Simulation summary

a free-standing (111) film of 6 cation layers cut from monoclinic (P21/c) Hf0.5Zr0.5O2, Hf and Zr in alternate planes, bare, doped with 1 Sr for Hf and 1 O vacancy per 49 Å² cell, dopants in the middle layers by LDA on r2SCAN+rVV10 geometries (remark: not checked against measurements) → ΔE_sol (host + rock-salt SrO → doped host + monoclinic HfO2) 1.461 eV per Sr, absolute difference in vacuum-level step between the doped and undoped films 0.31 eV